DFT results

interstitial F in amorphous InGaZnO4 of low density (4.75 g/cm³), at a site where it rests at charge -1 as a fluoride ion, with F bonded to Zn at 2.02 Å, In at 2.17 Å, Fermi level at the conduction band minimum, against ½F2; r²SCAN (remark: a learned potential made the glass; not checked against measurements; one site in one model); E_form, charge state -1: -3.61 eV
cyclo[C(CH2CH3)(O)CHCCHCHCH] adsorbed on Ru(0001); RPBE//rev-vdW-DF2 (remark: the same calculation in rev-vdW-DF2 missed its lab check); formation energy relative to CH₄(g), H₂O(g) and H₂(g): 9.81 eV
interstitial oxygen in amorphous indium gallium oxide (In:Ga = 2:1), mean across sites, E_F at CBM, reservoir ½O₂; HISS (remark: a learned potential made the glass; not checked against measurements, and a related check on crystals missed); E_form, charge state 0: 0.91 eV; E_form, charge state -2: -1.58 eV
Ti(cyclo[CCHCHCHCHCH]) adsorbed on Si-terminated TiSi(210) (axes b < c < a); rev-vdW-DF2 (remark: this method missed its lab check); formation energy w.r.t. Ti(s) + CH₄(g) + H₂(g): 5.27 eV
CH₂ on Co/Si-terminated CoSi(100) in the presence of preadsorbed silicon (15.4 × 10¹⁴ atoms/cm²), in-plane cell area 1.17 nm²; rev-vdW-DF2 (remark: this method missed its lab check on clean surfaces); formation energy w.r.t. CH₄(g) + H₂(g): 0.09 eV; shift in adsorption energy vs. the clean surface (positive if weaker): -0.75 eV
TiCp adsorbed on Si-terminated C49-TiSi2(021) (axes a < c < b); optB88-vdW//rev-vdW-DF2 (remark: the same calculation in rev-vdW-DF2 missed its lab check); formation energy w.r.t. Ti(s) + CH₄(g) + H₂(g): 2.84 eV
interstitial H in the SiO₂/Si(001) interface region, 7.1 Å into the Si from interface 1, bonded to 2 Si at charge +1, bonded to 1 Si at charge -1, Fermi level at the VBM of Si, against H2 molecules; HSE (remark: one site in one model; its depth differs with its charge; not checked against measurements); E_form(q = -1): 2.45 eV
CH3N(CH2)CH2CH2N(CH3)CH3 adsorbed on Ni/Si-terminated NiSi(111); r2SCAN+rVV10//rev-vdW-DF2 (remark: the same calculation in rev-vdW-DF2 missed its lab check); formation energy relative to CH₄(g), NH₃(g) and H₂(g): 4.75 eV
SiClF/MoSi₂(110) (tetragonal phase, Mo/Si-terminated); RPBE//rev-vdW-DF2 (remark: the same calculation in rev-vdW-DF2 missed its lab check); formation energy (gas-phase reference states: HF, SiH₄, HCl, H₂): -2.16 eV
SiH₂ adsorbate on Mo(111); rev-vdW-DF2 (remark: this method missed its lab check); formation energy w.r.t. SiH₄(g) + H₂(g): -2.26 eV
CHC on CO-precovered Rh(111) (4.0 CO/nm²), in-plane cell area 1.01 nm²; rev-vdW-DF2 (remark: this method missed its lab check on clean surfaces); formation energy w.r.t. CH₄(g) + H₂(g): 2.52 eV; shift in adsorption energy vs. the clean surface (positive if weaker): 0.07 eV
Ti(N(CH3)2)3Cp adsorbed on Al-terminated γ-TiAl(110); r2SCAN+rVV10//rev-vdW-DF2 (remark: the same calculation in rev-vdW-DF2 missed its lab check; the slab's lower magnetic state isn't used); formation energy relative to gas-phase Ti(N(CH₃)₂)3Cp: -1.14 eV; formation energy relative to Ti(s), CH₄(g), NH₃(g) and H₂(g): 9.52 eV
C on Si's site near the interface of SiO2 on 4H-SiC(1-100), 5.5 Å into the 4H-SiC from interface 1, at a site bonded to 4 C, Fermi level at the VBM of 4H-SiC, against graphite and Si; r²SCAN (remark: one site in one model; not checked against measurements); E_form(q = 0): 3.86 eV
atomic Al adsorbed on Al/Sc-terminated Al3Sc(111) precovered with 9.5 C per nm², in-plane cell area 1.16 nm²; optB88-vdW//rev-vdW-DF2 (remark: the same calculation in rev-vdW-DF2 missed its lab check on clean surfaces; the surface itself rearranges; the layer rearranges into a lower form than its reference; may include a further rebuilding of the surface); E_f vs. bulk Al: 0.07 eV; shift in adsorption energy vs. the clean surface (positive if weaker): 0.09 eV
AlCl₂ adsorbate on Ir(111); r2SCAN+rVV10//rev-vdW-DF2 (remark: the same calculation in rev-vdW-DF2 missed its lab check); formation energy w.r.t. Al(s) + HCl(g) + H₂(g): -4.54 eV
Ir(cyclo[C(CHCH3)CHCHCHCH]) adsorbed on Al/Ir-terminated IrAl(110); r2SCAN+rVV10//rev-vdW-DF2 (remark: the same calculation in rev-vdW-DF2 missed its lab check); formation energy w.r.t. Ir(s) + CH₄(g) + H₂(g): 7.44 eV